Calculated properties

* BaCaRu2O6 [P3m1]: MS-B86bl mean density of states in a window of roughly ±0.2 eV centred on EF 0.676 states/eV per atom
* Hf2OZn [Cmcm, orthorhombic]: HSE06 hybrid DFT mean density of states in a window of roughly ±0.2 eV centred on EF 0.370 states/eV per atom
* CuAl2-type AgIn2, +0.75% uniaxial strain along [001]: DFT (PBEsol) mean density of states in a window of roughly ±0.2 eV centred on EF 0.385 states/eV per atom
* Ge2MnTe4 [R-3m, rhombohedral]: r²SCAN+rVV10 mean density of states in a window of roughly ±0.2 eV centred on EF 0.417 states/eV per atom, degree of spin polarisation around EF 59.35 %, maximum atom-resolved spin moment 3.896 μB
* Sc2SeSn [Cmcm, orthorhombic]: DFT (PBEsol) mean density of states in a window of roughly ±0.2 eV centred on EF 0.515 states/eV per atom
* Mn3Pb [P63/mmc, hexagonal], at 2 GPa: r2SCAN meta-GGA mean density of states in a window of roughly ±0.2 eV centred on EF 0.725 states/eV per atom, degree of spin polarisation around EF -55.89 %, isotropic shear modulus μ (Hill approximation) 43.17 GPa, Young's modulus E in the Hill approximation 105.5 GPa, elastic constant C11 105.8 GPa, elastic constant C12 30.82 GPa
* Ge3La3Ru2 [C2/m, monoclinic], +1% biaxial strain in the (010) plane: HSE06 hybrid DFT mean density of states in a window of roughly ±0.2 eV centred on EF 0.314 states/eV per atom, strain energy 2.005 meV atom⁻¹, direction-averaged in-plane stress σip (positive for tension) 1.349 GPa
* Mo2TaTe6 [C2/m, monoclinic]: rVV10+SOC mean density of states in a window of roughly ±0.2 eV centred on EF 0.352 states/eV per atom
* CdHgSe2 [P4/mmm]: DFT (PBEsol) mean density of states in a window of roughly ±0.2 eV centred on EF 0.341 states/eV per atom, mean Fermi velocity ⟨vF⟩ 6.161 10⁵ m/s, isotropic shear modulus μ (Hill approximation) 26.83 GPa, Young's modulus E in the Hill approximation 71.57 GPa, elastic constant C11 105.5 GPa, elastic constant C12 59.53 GPa
* ReV4 [I4/m, tetragonal]: r2SCAN meta-GGA mean density of states in a window of roughly ±0.2 eV centred on EF 1.072 states/eV per atom
* Cr3Rh7 [C2/m, monoclinic]: DFT (PBEsol) (remark: not the ground state) mean density of states in a window of roughly ±0.2 eV centred on EF 1.034 states/eV per atom, degree of spin polarisation around EF 27.15 %, maximum atom-resolved spin moment 1.849 μB
* In2S4Sc [R-3m, rhombohedral]: optB88-vdW mean density of states in a window of roughly ±0.2 eV centred on EF 0.466 states/eV per atom
* Ir7RhNi2 [P3m1], -1.5% uniaxial strain along [0001]: DFT (PBEsol) (remark: doubtful: the average over energy may be far from the value at the Fermi level itself, and can even change the other way) mean density of states in a window of roughly ±0.2 eV centred on EF 1.334 states/eV per atom
* UNBr (uranium nitride bromide) [P4/nmm, tetragonal]: DFT-LDA (remark: doubtful) mean density of states in a window of roughly ±0.2 eV centred on EF 1.983 states/eV per atom, degree of spin polarisation around EF 99.70 %
* RuNi2Ga [P4/mmm]: HISS mean density of states in a window of roughly ±0.2 eV centred on EF 0.172 states/eV per atom, degree of spin polarisation around EF -5.78 %, maximum atom-resolved spin moment 1.401 μB
* Cl6CsTaTl [P3m1, trigonal], +3% biaxial strain in the (0001) plane: DFT-LDA mean density of states in a window of roughly ±0.2 eV centred on EF 1.103 states/eV per atom
* CdHf [P4/nmm, tetragonal]: HSE06 hybrid DFT mean density of states in a window of roughly ±0.2 eV centred on EF 0.357 states/eV per atom, mean Fermi velocity ⟨vF⟩ 6.413 10⁵ m/s
* Ga3HgIr4 [P4/mmm, tetragonal], on the lattice of Ir4ZnGa3: HSE06 hybrid DFT mean density of states in a window of roughly ±0.2 eV centred on EF 0.116 states/eV per atom
* CoF6Rb2 [Fm-3m, cubic]: DFT-LDA mean density of states in a window of roughly ±0.2 eV centred on EF 0.895 states/eV per atom, degree of spin polarisation around EF -100 %, maximum atom-resolved spin moment 0.783 μB
* Al2C2NbZr3 [P3m1, trigonal]: N12 mean density of states in a window of roughly ±0.2 eV centred on EF 0.370 states/eV per atom
* NiTa3W2 [P4/mmm, tetragonal], +4.5% shear strain between [001] and [100]: rev-vdW-DF2 mean density of states in a window of roughly ±0.2 eV centred on EF 0.948 states/eV per atom
* TaSe2 (tantalum diselenide) [R-3m, rhombohedral], +0.8% uniaxial strain along [1-100]: vdW-DF2 mean density of states in a window of roughly ±0.2 eV centred on EF 0.739 states/eV per atom, mean Fermi velocity ⟨vF⟩ 3.703 10⁵ m/s, strain energy 0.471 meV atom⁻¹, stress along the uniaxial loading direction (positive for tension) 0.717 GPa
* Ag3Pt2Ti3 [R-3m, rhombohedral]: DFT (PBEsol) mean density of states in a window of roughly ±0.2 eV centred on EF 1.092 states/eV per atom
* GaHf2Ni4Zn [P-3m1, trigonal], +1.6% uniaxial strain along [1-100]: DFT-LDA mean density of states in a window of roughly ±0.2 eV centred on EF 0.641 states/eV per atom